DFT results

DFT-r2SCAN run on Y3PdAg2 (space group P-3m1), (11-20) face, 10.0 Å film finished: surface energy = 1.05 J/m²